First-principles data

ωB97M-V/SMD//B3LYP-D4 gives the intermediate in the aqueous cleavage of the Si-C bond of Si(OH)2-CH2 in the ring Si(OH)2CH2(SiH2CH2) (a cluster model of SiC or SiCO) by HF2⁻ (3 further explicit waters, etchant at 1 mol/L, associative path; at this point: adduct) a Wiberg bond order between the central Si and the leaving C of 0.75, an IAO charge on the central Si atom of 1.69 e, an IAO partial charge of the leaving carbon atom of -1.10 e and a WBI(Si–F, new bond) of 0.43.